RbTl2TmI6 (R3) by r²SCAN+rVV10 => energy of formation -1.2 eV/atom
EuPaN₂ (R-3m) by DFT (r2SCAN) => volume 16 Å³/atom
Sc₂RuGeSi (C2/m) by DFT (r2SCAN) => energy of formation -0.9 eV/atom
Co(C₄H₆N₈)(N₃)₂ (P-1) by r²SCAN+rVV10 => mean Bader charge (Co) 1.37 e, mean Bader charge (C) 0.72 e, mean Bader charge (N) -0.37 e, mean Bader charge (H) 0.16 e
CsSr2NpO5 (Immm) by r²SCAN+U => volume 18 Å³/atom
C₄H₂CuN₂O₂ (C2/c) by r²SCAN+rVV10 => electron mass (along c) 9.3 m_e, electron mass (along b) 23 m_e
Sc₃AuN (R-3c) by DFT (r2SCAN) => mean interband ε2 from 800 to 2500 nm 16
Rb₂PbO₃ (Cmc2₁) by r²SCAN+SOC => valence spin splitting 10 meV, conduction spin splitting 0.00 meV
MgNbMn₄ (F-43m) by DFT (r2SCAN) => field gradient Vzz (Mg) -0.11 ×10²¹ V/m², field gradient's asymmetry (Mg) 0.00, quadrupole coupling size (Mg) 0.546 MHz, highest NQR line (Mg) 0.164 MHz, field gradient Vzz (Nb) -3.86 ×10²¹ V/m², field gradient's asymmetry (Nb) 0.00
ZnFe4F12 (C2/m) by r²SCAN+U => electrons per atom (filled shells, Zn 3d) 10, band centre from the valence band top (filled shells, Zn 3d) -5.82 eV, electrons per atom (filled shells, Fe 3d) 5.8, band centre from the valence band top (filled shells, Fe 3d) -5.38 eV, electrons per atom (filled shells, F 2p) 5.7, band centre from the valence band top (filled shells, F 2p) -5.13 eV
B2 HfPt by DFT (r2SCAN) => mean Bader charge (Hf) 1.79 e, mean Bader charge (Pt) -1.79 e
Rb₂SrCu₃F₁₂ (C2/m) by DFT (r2SCAN) => mean Bader charge (Rb) 0.93 e, mean Bader charge (Sr) 1.74 e, mean Bader charge (Cu) 1.66 e, mean Bader charge (F) -0.72 e
Fe₈Al₂Si (C2/m) by DFT (r2SCAN) => site moments (Al) -0.11 μB, site moments (Si) -0.10 μB
TlCuOsO₅ (C2/c) by hybrid DFT (HSE06) => computed band gap 0.0 eV
Sr₂IrCu (R3m) by r²SCAN+rVV10 => mean Bader basin volume (Sr) 34.4 Å³, mean Bader basin volume (Ir) 33.7 Å³, mean Bader basin volume (Cu) 19.5 Å³
Ba4PdSi3 (Pmm2) by DFT (r2SCAN) => states at the Fermi level 0.44 per eV per atom